Pt2CuIn in P4/mmm by RPBE + Boltzmann transport (remark: the same calculation in r2SCAN missed its lab check) => λa at 295 K, electron mean free path from (ρλ)_a/ρph,a 17.4 nm, electron mean free path in the c direction at 295 K, as the ρλ product over the electron-phonon resistivity 18.9 nm, λe along a (current-weighted, T = 295 K) 18.5 nm, c-axis electron mean free path at 295 K (current-weighted average) 20.1 nm
monoclinic hafnium dioxide, (C_O + N_O) complex, charge 0, spin 1/2, on the O site with 4 Hf at a mean 2.20 Å and the O site with 3 Hf at a mean 2.08 Å, about C1 symmetry, nucleus: Hf with 6 O at 2.05 to 2.25 Å and 1 N at 2.55 Å, 3.87 Å from the atom with the most spin by r2SCAN on HSE06 geometries (remark: this charge is never the stable one) => ∫(ρ↑ − ρ↓) dV over the atom's Voronoi cell 0.017 electrons
gas-phase reaction WO2(OEt)2 → WO2(OEt) + OEt by a collision-limit estimate on PBE0-D3(BJ) (remark: not checked against measurements) => common logarithm of an upper bound on the high-pressure-limit rate constant in s⁻¹ at 200 °C -27.5, common logarithm of an upper bound on the high-pressure-limit rate constant in s⁻¹ at 300 °C -19.2, common logarithm of an upper bound on the high-pressure-limit rate constant in s⁻¹ at 400 °C -13.4
gas-phase reaction GaH2(OiPr) → GaH2 + OiPr by ωB97M(2)//PBE0-D3(BJ) (remark: not checked against measurements) => bond strength as the dissociation enthalpy at T = 298 K 408.0 kJ/mol
cleavage of surface-bound OH into adsorbed H and O atoms on the Ru/Si-terminated (110) facet of RuSi (isostructural with CsCl) by RPBE//rev-vdW-DF2 (remark: not checked against measurements) => energy of reaction with all species adsorbed separately 0.31 eV
amorphous Al2O3 with 7.2 F per nm², reaction Al* + F* + CH4(g) → Al(CH3)* + HF(g) at a top Al atom (originally bonded to 2 O and 2 F), 1.11 nm² cell by RPBE//r2SCAN+rVV10 (remark: not checked against measurements; one patch of a glass that a learned potential made; the surface is metastable, as it has a lower form) => reaction energy of ligand uptake 1.84 eV
h-boron nitride, point defect Hf_B by r2SCAN+rVV10 => Bader charge on Hf for defect charge state q = +1 2.33 e, Bader charge on Hf for defect charge state q = 0 2.16 e, Bader charge on Hf for defect charge state q = -1 2.00 e
amorphous In-Zn mixed oxide with a molar In-to-Zn ratio of 1:3, In atom (bonded to 5 O and 1 H; to 6 O without the defect; 2.08 Å from the defect) at an O vacancy holding two H (charge 0; as two H on metals; the missing O was bonded to 3 In and 1 Zn; nearest metals In at 2.1 Å, Zn at 2.1 Å, In at 2.2 Å, In at 2.6 Å and Zn at 2.9 Å) by LAK on r2SCAN geometries (remark: such values missed their lab check, which had only other elements; a learned potential made the glass) => C_Q (e²qQ/h) of ¹¹⁵In 207 MHz
gaseous AlCl2(iPr-amd), iPr-amd: N,N'-diisopropylacetamidinato by PBE0-D3(BJ) => dipole moment 6.36 D, ε_HOMO -6.74 eV, calculated frontier orbital energy gap 6.19 eV, zero-point correction 653.4 kJ/mol, S°_298 555 J/(mol K), harmonic IR peak position of the most intense band 1569 cm⁻¹
free pair of neutral beryllium and tantalum atoms, lowest electronic state found, interaction energy divided by the bare nuclear Coulomb repulsion by scalar-relativistic r2SCAN (remark: not checked against measurements; lacks spin-orbit coupling, which matters here) => Coulomb screening function at an internuclear distance of 2.2 Å -0.000760
bare Co(0001) surface, reaction Ru(EtCp)2 → C14H17Ru* + H* (by C-H scission; Ru(EtCp)2 = bis(ethylcyclopentadienyl)ruthenium) at a full inhibitor layer of aniline (bound by aniline → C6H6N* + ½ H2; 2.0 per nm²), less one molecule per cell,, 1.47 nm² surface unit cell by r2SCAN+rVV10 (remark: an unconfirmed saddle) => net Bader charge of the reacting Co atom at the TS 0.00 e, net Bader charge of the reacting C atom at the TS -0.36 e, net Bader charge of the reacting H atom at the TS -0.03 e
gaseous NiCl2, name: nickel dichloride by ωB97M-V//ωB97X-D3(BJ) => ground-state multiplicity 3
Na adatom on freestanding monolayer 1T-PtSe2 by DFT-HSE06 => equilibrium charge state at midgap 1 e, upper limit of the stable charge-state range 1 e, most negative stable charge state 0.00 e
Mo adatom on freestanding O-doped divacancy graphene with 4 O atoms substituted at the vacancy edge by r2SCAN+rVV10 (remark: this method missed its lab check; a lower state that displaces an atom of the sheet isn't counted) => E_bind at the most favourable binding site, free-atom reference, positive when bound 1.79 eV, energy of the Mo atom at its global minimum site, bulk Mo as reference 4.20 eV, energy of the lowest-energy site referenced to the adatom on the pristine sheet -1.49 eV
HfF4(100), reaction Hf* + 4 F* + 3 SiH4(g) → Hf vacancy + HfH3F(g) + 3 SiH3F(g) at a top Hf atom (originally bonded to 6 F), 1.52 nm² cell by rev-vdW-DF2//r2SCAN+rVV10 (remark: r2SCAN+rVV10 missed its lab check on which materials etch) => energy change of the overall reaction per etched atom 6.21 eV
In_6 on low-temperature (α) cristobalite SiO2(101), 4.9 F·nm⁻², lowest-energy isomer identified, without surface reaction by rev-vdW-DF2 (remark: the same calculation in r2SCAN+rVV10 missed its lab check; rests on an intact structure that is metastable against reacting with the surface) => splitting energy into 3-atom + 3-atom adsorbed clusters 2.94 eV